1. amorphous HfO₂ film surface with an areal OH density of 6.7/nm², reaction OH* + HCOOH → O2CH* + H2O, slab cell with a surface area of 1.19 nm²: r2SCAN+rVV10 (remark: one patch of a glass that a learned potential made) d_Hf-O (new bond, product state) 2.08 Å